First-principles data

Cu11Al9 in P2/m, No. 10; r²SCAN; bulk elastic modulus 129 GPa
MgGaGeN3 in Cc, No. 9; r²SCAN; bulk elastic modulus 173 GPa